Simulation summary

We ran revTPSS on Ge3 O8 Sn1 (C222, No. 21) and found that its mixing energy relative to SnO2 and GeO2 in the I41/amd structure is 29.63 meV atom⁻¹.